First-principles data

wurtzite GaN in P63mc, As on N's site next to B on Ga's site by r²SCAN -> lowest energy found relative to the nearest pair (charge 0, 3.23 Å apart) 1.46 eV, lowest energy found relative to the nearest pair (charge 0, 3.73 Å apart) 1.10 eV, lowest energy found relative to the nearest pair (charge 0, 3.74 Å apart) 0.99 eV, lowest energy found relative to the nearest pair (charge 0, 4.54 Å apart) 0.75 eV
polar orthorhombic hafnium oxide in Pca2₁, No. 29, N_O-Ta_Hf complex by r²SCAN -> lowest energy found relative to the nearest pair (charge 0, 4.0 Å apart) 0.41 eV, lowest energy found relative to the nearest pair (charge 0, 4.07 Å apart) 0.43 eV, lowest energy found relative to the nearest pair (charge 0, 4.16 Å apart) 0.42 eV, lowest energy found relative to the nearest pair (charge 0, 4.18 Å apart) 0.43 eV, lowest energy found relative to the nearest pair (charge 0, 4.42 Å apart) 0.43 eV, lowest energy found relative to the nearest pair (charge 0, 4.47 Å apart) 0.41 eV
monoclinic zirconia, Hf_Zr-V_Zr complex by r²SCAN (remark: Hf_Zr–v_Zr can rearrange into a lower defect) -> lowest energy found relative to the nearest pair (charge -4, 4.56 Å apart) 0.09 eV